Calculated properties

HSE gives Ba2Se3 (110) (space group I41md) (10.7 Å slab) a surface energy γ of 0.3 J/m^2.
HSE predicts that GaHg2CsTe4 (001) (space group I222) (18.9 Å slab) has a surface energy γ of 0.1 J/m^2.
r²SCAN+SOC predicts that the (010) surface of Ag2In (space group Pnma) (6.3 Å film) (remark: doubtful: it includes the strain energy of another functional's geometry) has a surface energy γ of 0.8 J/m^2.
HSE gives AgAu4Pd4 (100) (space group I4/mmm) (12.7 Å slab) (remark: doubtful: it includes the strain energy of another functional's geometry) a surface energy γ of 1.3 J/m^2.
WC predicts that the (11-20) surface of Mg2STe (space group R3m) (8.5 Å film) (remark: doubtful: it includes the strain energy of another functional's geometry) has a surface energy γ of 0.4 J/m^2.
MACE-MPA-0 (machine-learned potential) predicts that Co3Ti2Si (10-10) (space group P63/mmc) (12.4 Å slab) has a surface energy γ of 2.5 J/m^2.
HSE predicts that the (11-20) surface of Zr2In (space group P63/mmc) (10.0 Å film) (remark: doubtful: it includes the strain energy of another functional's geometry) has a surface energy γ of 1.6 J/m^2.
DFT-LDA predicts that ZnZr2Si (010) (space group Amm2) (9.5 Å slab) (remark: doubtful: it includes the strain energy of another functional's geometry) has a surface energy γ of 2.4 J/m^2.
HSE predicts that the (101) surface of Hf5PtZn4 (space group P4/mmm) (12.9 Å film) (remark: doubtful: it includes the strain energy of another functional's geometry) has a surface energy γ of 1.8 J/m^2.
r²SCAN+SOC predicts that Nb5Ge (010) (space group Cmmm) (20.3 Å slab) has a surface energy γ of 2.7 J/m^2.
MACE-MPA-0 (machine-learned potential) gives V2Se3 (010) (space group Cm) (5.2 Å slab) a surface energy γ of 0.2 J/m^2.
DFT-LDA predicts that Ag2AsSe3 (010) (space group Imm2) (12.0 Å slab) (remark: doubtful: it includes the strain energy of another functional's geometry) has a surface energy γ of 0.4 J/m^2.
r²SCAN predicts that LaCsTe2 (11-20) (space group R3m) (9.3 Å slab) has a surface energy γ of 0.4 J/m^2.
r²SCAN predicts that Ga3Rh2Ru (101) (space group P4/mmm) (8.5 Å slab) has a surface energy γ of 2.2 J/m^2.
BEEF-vdW predicts that the (110) surface of Sn (space group Pa-3) (8.5 Å film) (remark: doubtful: it includes the strain energy of another functional's geometry) has a surface energy γ of 0.3 J/m^2. Measurements on Sn (I41/amd) find a mean surface energy of 0.68 J/m² (solid at melting point).
r²SCAN predicts that CuClI (100) (space group P-1) (16.2 Å slab) has a surface energy γ of 0.3 J/m^2.